rev-vdW-DF2 gives CrMoV3 (Cmcm) (remark: doubtful: it includes the strain energy of another functional's geometry) an energy of mixing from V3Cr2 and V3Mo2 in the I4/mmm structure of 21.38 meV/atom.